When a-InScO_x (In:Sc = 5:1) is calculated with DD-PBE0 (remark: a learned potential made the glass; not checked against measurements), the electronic dielectric constant is 4.07.
We ran optB88-vdW//rev-vdW-DF2 on the reaction CoCp(CO)2* + H* → Co(CO)2* + CpH* on Co/Si-terminated CoSi2(110) (remark: the same calculation in rev-vdW-DF2 missed its lab check; the saddle is only one stage's, and another may be higher; DFT didn't follow the whole path) and found that its activation barrier from the separately adsorbed reactants is 0.76 eV.
When trichloro(cyclopentadienyl)hafnium adsorbed on bare Ru(0001) slab (cell footprint 1.01 nm²) is calculated with transition-state theory on optB88-vdW//r2SCAN+rVV10 (remark: not checked against measurements; the adsorbed molecule has a nearly broken bond), the Arrhenius activation energy of molecular desorption (250 °C) is 2.86 eV, the log10 of the rate constant of molecular desorption in s⁻¹ (150 °C) is -15.3, the log10 of the rate constant of molecular desorption in s⁻¹ (250 °C) is -8.7, the log10 of the rate constant of molecular desorption in s⁻¹ (350 °C) is -4.3 and the log10 of the rate constant of molecular desorption in s⁻¹ (450 °C) is -1.2.
When the mean line of the regular Si atoms inside the Si0.5Ge0.5 in a stack of film of SiO2 on (001) Si0.5Ge0.5 fully strained to Si is calculated with HSE06 ΔSCF (remark: one small model of the interface; the alloy is an ordered stand-in), the core-level Si 2p binding energy (from the valence band maximum of Si0.5Ge0.5, calibrated to one measured line) is 99.67 eV.
When the dissociation of aqueous [Ce(H3SiO4)(H2O)7]²⁺ into [Ce(H3SiO4)(OH)(H2O)6]⁺ and H⁺ (ligand, in any protonation state: silicate) is calculated with r2SCAN-D4/SMD//B3LYP-D4 with no outer waters and a literature proton hydration energy (remark: the same calculation in ωB97M-V/SMD missed its lab check; the method's mean absolute error on like measurements is 4.0 log units; Ce's f orbital was held fixed, which can move it by several kJ/mol), the pKa at 25 °C is 9.3.
When the etch step H2O2(g) → H2O (near the surface, with no covalent bond to it) + O (on a further Si and a further Si), with the surface's Si-Si parted (the first reaction of H2O2 near the Si-Ge back bond of (*Ge)2(*SiH)SiH; Ge in place of two of the site's Si neighbours) on silicon (100)-(2×1) with a single hydrogen on each dimer atom (simulation cell with a 1.18 nm² cross-section parallel to the surface) is calculated with transition-state theory on rev-vdW-DF2//r2SCAN+rVV10 (remark: r2SCAN+rVV10 missed its lab check on barriers; another bond may react more easily), the log10 of the rate of crossing the barrier in s⁻¹ (from the gas at 1 Torr, per free site, 25 °C) is -3.6, the log10 of the rate of crossing the barrier in s⁻¹ (from the gas at 1 Torr, per free site, 250 °C) is -1.2, the log10 of the rate of crossing the barrier in s⁻¹ (from the gas at 1 Torr, per free site, 600 °C) is 0.3, the log10 of the rate constant of crossing the barrier in s⁻¹ (from the adsorbed state, 25 °C) is 2.7, the log10 of the rate constant of crossing the barrier in s⁻¹ (from the adsorbed state, 250 °C) is 6.6 and the log10 of the rate constant of crossing the barrier in s⁻¹ (from the adsorbed state, 600 °C) is 8.6.
We ran harmonic transition-state theory on rev-vdW-DF2 on BHCl* → BH* + Cl* on Mo(110) (remark: this method missed its lab check on barriers) and found that its log10 of the forward rate constant in s⁻¹ (200 °C) is 9.5, its log10 of the forward rate constant in s⁻¹ (300 °C) is 10.0, its log10 of the forward rate constant in s⁻¹ (400 °C) is 10.4 and its log10 of the backward rate constant in s⁻¹ (300 °C, per site at unit coverages) is 3.4.
When Cl on S's site beside Cl on S's site in the same plane in free-standing monolayer 2H-WS2 is calculated with HSE06 (remark: such values missed their lab check), the transition level above valence band (+2/+1) is 0.38 eV, the transition level below conduction band (+2/+1) is 1.98 eV, the transition level relative to the vacuum level (+2/+1) is -5.73 eV, the transition level above valence band (+1/0) is 1.39 eV, the transition level below conduction band (+1/0) is 0.98 eV and the transition level relative to the vacuum level (+1/0) is -4.73 eV.
When an O atom (bonded to 1 In and 2 Ga at 1.81 to 2.39 Å) in amorphous InGaZnO4 of low density (4.75 g/cm³) (defect-free, quenched sample 2) is calculated with HSE06 on r2SCAN geometries (remark: such values missed their lab check; a learned potential made the glass), the quadrupole coupling C_Q of ¹⁷O is 5.64 MHz.
When the reaction IrF5* + AlH3F* → IrHF5* + AlH2F* on Al/Ir-terminated IrAl(110) is calculated with r2SCAN+rVV10//rev-vdW-DF2 (remark: this method puts whole depositions too far uphill; a bond is so stretched that an adsorbate may be little more than its pieces), the reaction energy (each species adsorbed separately) is 0.45 eV.
When gaseous RuF3Cl (name: chlorotrifluororuthenium) is calculated with ωB97M-V//ωB97X-D3(BJ) (remark: a ground state's spin is unsure), the electronic energy of the singlet relative to the quintet is 0.11 eV and the electronic energy of the triplet relative to the quintet is 0.20 eV.
When off-center substitutional H at the Si site in NbSi2 (niobium disilicide) (space group P6_222) is calculated with PBEsol + defect scattering theory (remark: not checked against measurements; another form has nearly the same energy), the residual resistivity in the dilute limit (averaged over directions) is 36.8 μΩ cm per at.%.
We ran PBEsol on randomly placed Al atoms on Rh sites in Rh (space group Fm-3m) (2.9 per 100 lattice sites) and found that its root-mean-square displacement of the atoms from their lattice sites is 0.01 Å and its largest principal strain against the perfect crystal at equal volume (in any cell, uncertain by up to 2 points) is 0.1 %.
We ran r2SCAN-D4//PBE0-D3(BJ) on the gas-phase reaction GeMeCl3 → GeCl3 + Me and found that its bond dissociation enthalpy at 298 K is 300.6 kJ/mol.
We ran RPBE//r2SCAN+rVV10 on the reaction GaCH3(g) → GaCH3* (adsorption of a growth species) on clean AlN(10-10) (1.23 nm² cell) (remark: not checked against measurements) and found that its adsorption energy (negative if bound) is -1.68 eV.
When a WS2/MoS2/WS2 trilayer with AbA BaB AbA stacking (stacking written from the bottom layer up, anion sites capitalized, lattice mismatch fully accommodated by strain) is calculated with rev-vdW-DF2 (remark: not checked against measurements), the lattice constant is 3.168 Å, the interlayer binding energy (per interface) is 22.80 meV/Å², the electrostatic potential step (vacuum above minus below) is 0.0 mV and the out-of-plane 2D polarization (positive upward) is 0.000 pC/m.
When the reaction O-H* + HfCl4 → O-HfCl3* + HCl (first ligand exchange) on α-cristobalite SiO2(101) surface with a single-silanol density of 4.9 nm⁻² (cell cross-section 1.63 nm² parallel to the surface) is calculated with r2SCAN+rVV10, the length of the new Hf-O bond in the product is 1.92 Å.
When an O vacancy holding two H in amorphous In-Ga-Zn oxide (In:Ga:Zn = 3:1:1) (8 sampled sites that can trap electrons, Fermi level at the conduction band minimum) is calculated with HISS (remark: a learned potential made the glass; not checked against measurements), the share of sites whose stable charge is +2 is 100 %.
We ran LDA on polar orthorhombic (Pca21) HfO2 with Gd on 6.25% of the cation sites and Ta on 6.25% of the cation sites (stress-free, one quasi-random Hf28Gd2Ta2O64 cell, lowest unconstrained path found for polarization reversal in 32 formula units) (remark: not checked against measurements) and found that its switching barrier is 54.9 meV per formula unit.
We ran rev-vdW-DF2 on the reaction Al(N(CH3)2)3* → Al(N(CH3)2)2* + N(CH3)2* on Al/Co-terminated CoAl(110) (remark: this method missed its lab check; the program warned about an electronic state; the barrier may be far too high, as the path may not begin at the reactant's lowest pose) and found that its activation barrier from the adsorbed reactant is 0.47 eV and its energy of the transition state relative to the gas-phase reactant is -2.08 eV.
We ran B2GP-PLYP-D3(BJ)//ωB97X-D3(BJ) on the gas-phase dissociative electron attachment e⁻ + TiF3(OH) → TiF2(OH) + F⁻ (remark: not checked against measurements) and found that its thermochemical threshold energy at 0 K is 2.37 eV.
We ran RPBE-D3//r2SCAN+rVV10 on Hf(OtBu)4 adsorbed on amorphous HfO2 with 6.7 OH per nm² (molecularly adsorbed at 0.42 per nm²) (remark: not checked against measurements; one small patch, and a learned potential made the glass) and found that its adsorption energy (negative if bound) is -1.84 eV.
When the gas-phase dissociative electron attachment e⁻ + ZnH(hmds) → Zn(hmds)⁻ + H (hmds: bis(trimethylsilyl)amido) is calculated with B2GP-PLYP-D3(BJ)//ωB97X-D3(BJ) (remark: not checked against measurements), the thermochemical threshold energy at 0 K is 1.65 eV.
When an In atom (bonded to 6 O at 2.16 to 2.37 Å) in a-In-Zn-O (cation ratio In:Zn = 2:1) (pristine, quenched model 1) is calculated with r2SCAN (remark: such values missed their lab check, which had only other elements; a learned potential made the glass), the quadrupole coupling C_Q of ¹¹⁵In is 193 MHz and the field-gradient asymmetry η is 0.72.
We ran r2SCAN on an O atom (bonded to 3 In; 2.79 Å from the defect) at an O vacancy (charge +2; the missing O was bonded to 3 In and 1 Ga; nearest metals In at 2.2 Å, Ga at 2.2 Å, In at 2.4 Å, In at 2.7 Å and Zn at 3.0 Å) in amorphous In-Ga-Zn oxide (In:Ga:Zn = 4:1:1) (remark: not checked against measurements; a learned potential made the glass; includes a lasting rearrangement of the glass; without the cell's charged background, about 0.2 eV higher per unit of positive charge; with the core hole its sign may differ) and found that its initial-state O 1s binding-energy shift (relative to its element's mean in the defect-free film) is 0.22 eV and its initial-state O 1s binding-energy shift (relative to the same atom without the defect) is 0.40 eV.
When an Au_i center in alpha-aluminum oxide (space group R-3c) (charge +1, atom: Au with 4 O at 2.03 to 2.61 Å, part of the defect) is calculated with r2SCAN ΔSCF (remark: such values missed their lab check, which had only other elements; the frozen core may make Au's shifts too large), the core-level Au 4f binding-energy shift (relative to Au on Al's site at charge -2) is 1.31 eV, the initial-state part of the Au 4f shift (relative to Au on Al's site at charge -2) is 1.34 eV and the final-state (screening) part of the Au 4f shift (relative to Au on Al's site at charge -2) is -0.03 eV.
We ran r2SCAN+rVV10//PBE0-D3(BJ) on the gas-phase reaction Zr(N(CH3)2)3Cp → Zr(N(CH3)2)3 + Cp (remark: not checked against measurements) and found that its reaction enthalpy at 298 K is 386.8 kJ/mol.
We ran r2SCAN-D4//PBE0-D3(BJ) on the gas-phase reaction InH2(NEt2) → InH + HNEt2 (remark: not checked against measurements) and found that its reaction enthalpy at 298 K is 29.4 kJ/mol.
When the gas-phase reaction Si(CH3)3(N(CH3)2) + Si(OH)(OSiH3)3 → Si(CH3)3(OSi(OSiH3)3) + HN(CH3)2 (second reactant: a molecular model of a lone silanol; surface modeled: silica) is calculated with transition-state theory with Eckart tunneling on PW6B95-D3(BJ)//ωB97X-D3(BJ) (remark: not checked against measurements), the log10 of the rate constant in cm³ molecule⁻¹ s⁻¹ (100 °C, high-pressure limit) is -21.4, the log10 of the rate constant in cm³ molecule⁻¹ s⁻¹ (200 °C, high-pressure limit) is -20.7, the log10 of the rate constant in cm³ molecule⁻¹ s⁻¹ (300 °C, high-pressure limit) is -20.3 and the log10 of the rate constant in cm³ molecule⁻¹ s⁻¹ (400 °C, high-pressure limit) is -19.9.
When a Ge vacancy near the interface of SiO2 on relaxed Si0.75Ge0.25(001) (distance into Si0.75Ge0.25 from interface 1: 7.9 Å, first coordination shell of 1 Ge and 3 Si) is calculated with HISS (remark: one site in one model; not converged with the cell's size; the same calculation in HSE06 missed its lab check), the effective correlation energy U (charge -1) is 0.65 eV and the effective correlation energy U (charge -2) is 0.46 eV.
We ran rev-vdW-DF2 on the reaction TiBr4* + SiCl3* → TiBr3* + SiBrCl3* on Si-terminated C49-TiSi2(021) (axes a < c < b) (remark: this method missed its lab check; the path may rise further; only an estimate, as no saddle converged; further bonds break past the saddle; the top lies below the separated reactants or products) and found that its activation barrier from the separately adsorbed reactants is -0.03 eV.
We ran r2SCAN+rVV10 on rescaled r2SCAN geometries on diffusion of interstitial oxygen in Pd2Si (palladium silicide) (space group P-62m) (remark: not checked against measurements; reaching this path from the most stable site may cost more) and found that its migration barrier for diffusion in three dimensions (without zero-point energy) is 1.70 eV and its migration barrier for diffusion in three dimensions (with zero-point energy from r2SCAN) is 1.72 eV.